Task: estimate the r2SCAN molecular dynamics result for one impact of a neutral 5 eV Cl atom on uncovered Cu(111) substrate (at normal incidence, aiming point 0.1 Å from the highest Cu atom, line of incidence 0.10 Å from surface Cu and 1.36 Å from Cu at a depth of 2.1 Å, substrate at 0 K, when the force on the projectile peaks) (remark: one trajectory, not a mean).
Answer: force acting on the projectile 30.3 eV/Å, internuclear distance between the projectile and the closest Cu atom 1.55 angstrom and instantaneous penetration depth of the projectile from the topmost host atom (negative above it) -1.52 angstrom

Task: estimate the r2SCAN molecular dynamics result for one impact of a neutral 5 eV H atom on a-SiO2 (free OH areal density 1.4 nm⁻²) (incident along the normal, aimed at a point 0.1 Å from the highest Si atom, on a line that passes 1.28 Å from O at the top and 1.96 Å from H 0.1 Å above the top, slab at 0 K, at the moment of the greatest force on the projectile) (remark: one trajectory, not a mean; a learned potential made the glass).
Answer: force acting on the projectile 16.8 eV/Å, internuclear distance between the projectile and the closest Si atom 1.13 angstrom, instantaneous penetration depth of the projectile from the topmost host atom (negative above it) -0.14 angstrom and Ek(projectile) 0.42 eV

Task: estimate the r2SCAN molecular dynamics result for one impact of a neutral 6.8 eV Xe atom on uncovered Pt(111) substrate (snapshot at maximum force on the projectile, 45° off normal, 0 K slab, initial line of flight 0.88 and 1.29 Å from two outermost-layer Pt atoms) (remark: one trajectory, not a mean).
Answer: force acting on the projectile 12.9 eV/Å, internuclear distance between the projectile and the closest Pt atom 2.14 angstrom, instantaneous penetration depth of the projectile from the topmost host atom (negative above it) -1.86 angstrom and Ek(projectile) 2.59 eV

Q: What does r2SCAN molecular dynamics give for one impact of a neutral 15 eV He atom on uncovered W(100) substrate (incident along the normal, on a line that passes 1.45 Å from W at the top and 1.70 Å from W at the top, slab at 0 K, at the moment of the greatest force on the projectile) (remark: one trajectory, not a mean)?
A: The force acting on the projectile is 36.8 eV/Å, the internuclear distance between the projectile and the closest W atom is 1.20 angstrom, the instantaneous penetration depth of the projectile from the topmost host atom (negative above it) is 0.53 angstrom and the Ek(projectile) is 1.25 eV.

Task: estimate the r2SCAN molecular dynamics result for one impact of a neutral 35 eV Ar atom on dimerized Si(100) (2×1) with a single F chemisorbed on every dimer atom (incident along the normal, on a line that passes 1.31 Å from Si 2.5 Å below the top and 0.63 Å from Si 3.9 Å below the top, slab at 0 K, at the moment of the greatest force on the projectile) (remark: one trajectory, not a mean).
Answer: force acting on the projectile 25.4 eV/Å, internuclear distance between the projectile and the closest Si atom 1.61 angstrom, instantaneous penetration depth of the projectile from the topmost host atom (negative above it) 2.59 angstrom and Ek(projectile) 6.92 eV

Task: estimate the r2SCAN molecular dynamics result for one impact of a neutral 5 eV Ar atom on graphite (0001) substrate (snapshot at maximum force on the projectile, 60° off normal, 0 K slab, initial line of flight 1.42 and 1.17 Å from two outermost-layer C atoms) (remark: one trajectory, not a mean).
Answer: force acting on the projectile 3.2 eV/Å, internuclear distance between the projectile and the closest C atom 2.60 angstrom and instantaneous penetration depth of the projectile from the topmost host atom (negative above it) -2.25 angstrom

Q: What does r2SCAN molecular dynamics give for one impact of a neutral 25 eV Ar atom on rearranged form of amorphous Si3N4 with F and NH (incident along the normal, aimed at a point 0.1 Å from the highest Si atom, on a line that passes 0.69 Å from F 0.6 Å above the top and 0.10 Å from Si 0.8 Å below the top, slab at 0 K, at the moment of the greatest force on the projectile) (remark: one trajectory, not a mean; a learned potential made the glass)?
A: The force acting on the projectile is 25.8 eV/Å, the internuclear distance between the projectile and the closest F atom is 1.61 angstrom, the instantaneous penetration depth of the projectile from the topmost host atom (negative above it) is -1.84 angstrom and the Ek(projectile) is 13.94 eV.

Q: What does r2SCAN molecular dynamics give for one impact of a neutral 5 eV H atom on uncovered Ru(0001) substrate (at normal incidence, aiming point 0.1 Å from the highest Ru atom, line of incidence 0.10 Å from surface Ru and 1.48 Å from Ru at a depth of 2.0 Å, substrate at 0 K, when the force on the projectile peaks) (remark: one trajectory, not a mean; leaves out the loss to the electrons, which may be larger)?
A: The force acting on the projectile is 40.2 eV/Å, the internuclear distance between the projectile and the closest Ru atom is 1.01 angstrom, the instantaneous penetration depth of the projectile from the topmost host atom (negative above it) is -1.01 angstrom and the Ek(projectile) is 0.11 eV.